First-principles data

cubic BaZrO3(100) on a cubic AlP(110) substrate; r²SCAN+rVV10; work of separation: 1.03 J/m²; shortest distance across: 1.75 Å; interface dipole: -1.93 eV
bcc Na(110) on a tetragonal Nb3Si(110) substrate; r²SCAN+rVV10; work of separation: 1.40 J/m²; shortest distance across: 3.16 Å; contact potential: -1.54 eV
tetragonal TiGa3(112) on a monoclinic Pt3Si(11-1) substrate; r²SCAN+rVV10; work of separation: 3.32 J/m²; shortest distance across: 2.46 Å; contact potential: -1.21 eV
film of Pt(001) on LaAlO3(11−20); r²SCAN+rVV10 (remark: this method failed a lab check: a work of adhesion's change between two substrates); work of separation: 1.44 J/m²; work of adhesion (at most twice the metal's surface energy): 1.44 J/m²; contact angle: 115 degrees
monoclinic CuAl(001) on a chalcopyrite CuAlTe2(110) substrate, lattice match 2; r²SCAN+rVV10 (remark: this method failed a lab check: work of separation); work of separation: 1.32 J/m²
film of Ir(111) on Ti-terminated CaTiO3(010); r²SCAN+rVV10 (remark: this method failed a lab check: a work of adhesion's change between two substrates); work of separation: 1.49 J/m²; work of adhesion (at most twice the metal's surface energy): 1.49 J/m²; contact angle: 119 degrees
HfO2(010) (Pbca) on a tetragonal BaSe3(001) substrate; r²SCAN+rVV10; work of separation: 1.19 J/m²; shortest distance across: 2.69 Å; interface dipole: 0.189 eV
cubic TiW(110) [bcc (110)] on a cubic HfRu(110) substrate; r²SCAN+rVV10; work of separation: 5.44 J/m²; shortest distance across: 2.67 Å; contact potential: 0.154 eV
orthorhombic BaSiN2(010) on a tetragonal CuGaSe2(110) substrate; r²SCAN+rVV10; work of separation: 0.455 J/m²; shortest distance across: 3.39 Å; interface dipole: -2.40 eV
cubic TiN(100) on a cubic LaN(100) substrate; r²SCAN+rVV10 (remark: this method failed a lab check: work of separation); work of separation: 1.05 J/m²
P4/mmm FePt(101) on P63/mmc Mo2GaC(0001); r²SCAN+rVV10; work of separation: 4.79 J/m²; shortest distance across: 2.55 Å; contact potential: 0.0648 eV
fcc Al(100) on an orthorhombic GaO2H(100) substrate; r²SCAN+rVV10 (remark: this method failed a lab check: work of separation); work of separation: 1.01 J/m²
hexagonal Pm(0001) on a B2 TiTc(100) substrate; r²SCAN+rVV10; work of separation: 3.72 J/m²; shortest distance across: 2.59 Å; contact potential: -0.916 eV
trigonal ZrTe2(0001) on a tetragonal InGaP2(001) [zincblende (100)] substrate, lattice match 2; r²SCAN+rVV10 (remark: this method failed a lab check: work of separation); work of separation: 0.294 J/m²
cubic LaAlO3(110) on a kesterite Cu2ZnSnS4(100) substrate, lattice match 2; r²SCAN+rVV10; work of separation: 0.799 J/m²; shortest distance across: 1.96 Å; interface dipole: 0.00298 eV
cubic SrHg(100) on a cubic NaCl(100) substrate; r²SCAN+rVV10 (remark: this method failed a lab check: work of separation); work of separation: 0.444 J/m²
monoclinic Gd3BiO3(100) on a cubic NaCl(100) substrate; r²SCAN+rVV10; work of separation: 0.454 J/m²; shortest distance across: 2.34 Å; interface dipole: 1.11 eV
film of Ba(110) on Ta-terminated Ta2N(0001); r²SCAN+rVV10; work of separation: 2.08 J/m²; work of adhesion (at most twice the metal's surface energy): 0.798 J/m²; contact angle: 0 degrees; spacing: 2.89 Å
C2/m AlNbO4(001) on F-43m InP(100); r²SCAN+rVV10; work of separation: 0.524 J/m²; shortest distance across: 2.31 Å; interface dipole: -0.618 eV
bcc Na(100) on a tetragonal Ti5Si4(001) substrate; r²SCAN+rVV10; work of separation: 1.26 J/m²; shortest distance across: 2.89 Å; contact potential: -1.72 eV
CrB-type NiB(010) on a fcc Cu(100) substrate; r²SCAN+rVV10; work of separation: 2.82 J/m²; shortest distance across: 2.28 Å; contact potential: 0.596 eV
cubic TmMg(110) on a cubic ZnS(110) substrate; r²SCAN+rVV10 (remark: this method failed a lab check: work of separation); work of separation: 2.03 J/m²
413 MAX phase AlTi4N3(0001) on a cubic TaN(100) substrate; r²SCAN+rVV10; work of separation: 3.87 J/m²; shortest distance across: 2.01 Å; contact potential: 1.79 eV
cubic LaSn3(100) on a tetragonal Zr2Si(001) substrate; r²SCAN+rVV10; work of separation: 3.05 J/m²; shortest distance across: 2.93 Å; contact potential: 0.420 eV